1. SnRu8 [I4/mmm, no. 139]: PET-OMat-S (machine-learned potential) C44 149.4 GPa, ν_VRH 0.290, longitudinal wave speed cL in a polycrystal 5.905 km/s, transverse sound velocity vt of the polycrystalline aggregate 3.212 km/s, Debye characteristic temperature from elastic data 436.9 K
2. Cu5Ni2Al [C2/m, no. 12], at 5 GPa: r2SCAN d_max from Al to its first coordination shell 2.542 Å, change in cell volume -2.709 %
3. CsPb2F5 [I4/mmm]: rev-vdW-DF2 compression modulus 30 GPa
4. NiPt5 [Cmmm, no. 65]: LAK net spin moment 0.50 μB/atom
5. YLuO3 [Pnma], +3% biaxial strain in the (100) plane, other dimensions held: HSE06 calculated smallest direct gap 5.640 eV
6. C10H6N4O4 [Fmmm, no. 69]: HSE06+D3(BJ) (remark: without LO-TO splitting) maximum zone-center phonon frequency (no LO-TO splitting) 3243 cm-1
7. pyrite-type GeN2, -3% uniaxial strain along [111]: GW (G0W0@r2SCAN) photon energy at which the absorption coefficient reaches 10 μm⁻¹ 5.298 eV, reflectance R at λ = 589 nm 17.35 %, refractive index at 589 nm 2.428, extinction coefficient at 589 nm 0.000, refractive index at 193 nm 3.035, extinction coefficient at 193 nm 0.396
8. hexagonal FeMnGe, +3% uniaxial strain along [1-100]: optB88-vdW net spin moment 1.42 μB/atom
9. Mg2SnS4 [I-42m], +1.2% biaxial strain in the (100) plane: PBEsol strain energy 0.707 meV per atom, average in-plane stress (tensile positive) 0.396 GPa
10. HfCrCN [Fdd2, no. 43]: GAM D(E) averaged from about 0.4 eV below to about 0.4 eV above EF 0.331 states/eV per atom, spin polarization near EF 61.69 %, largest single-site spin moment (m_max) 2.801 μB
11. D019 WIr3 [P63/mmc], +0.8% biaxial strain in the (11-20) plane: PBEsol D(E) averaged from about 0.2 eV below to about 0.2 eV above EF 0.534 states/eV per atom, strain energy 4.487 meV per atom, average in-plane stress (tensile positive) 6.207 GPa
12. PbAl2MgO6 [P-3m1, no. 164]: r2SCAN+D3(BJ) ΔEf -2.41 eV per atom